Formula	Symmetry	Case	Theory	Result
yttrium heptatantalate	P-6c2	Mg in an interstitial position	the study of a defect (r2SCAN, against HSE06's band edges)	defect's formation energy in mid-gap, under the growth that favours it -1.66 eV; interstitial's formation energy in mid-gap, from its element -3.89 eV
Bi3ScS6	R-3	Bi vacancy	the study of a defect (r2SCAN+rVV10, against HSE06's band edges)	defect's formation energy in mid-gap, under the growth that favours it 1.16 eV
Ga4 Hg1 Sb4 Te1	R3m	Mg in an interstitial position	the study of a defect (r2SCAN, against HSE06's band edges)	defect's formation energy in mid-gap, under the growth that favours it 1.55 eV; interstitial's formation energy in mid-gap, from its element -0.15 eV
Cd2 Hg1 Te3	Cc	N in an interstitial position	the study of a defect (r2SCAN+rVV10, against HSE06's band edges)	defect's formation energy in mid-gap, under the growth that favours it 4.44 eV
diamond cubic silicon	Fd-3m	Al on a lattice site	the study of a defect (r2SCAN, against HSE06's band edges)	defect's formation energy in mid-gap, under the growth that favours it 0.88 eV
silicon diselenide	P21/c	Sn replacing Se	the study of a defect (r2SCAN+rVV10, against HSE06's band edges)	defect's formation energy in mid-gap, under the growth that favours it 1.72 eV
K2NiF4-type calcium orthogermanate	-	Co replacing Ge	the study of a defect (r2SCAN, against HSE06's band edges)	defect's formation energy in mid-gap, under the growth that favours it -0.69 eV
Cd1 Hg1 S1 Se1	R3m	O in an interstitial position	the study of a defect (r2SCAN, against HSE06's band edges)	defect's formation energy in mid-gap, under the growth that favours it 1.93 eV; interstitial's formation energy in mid-gap, from its element 0.04 eV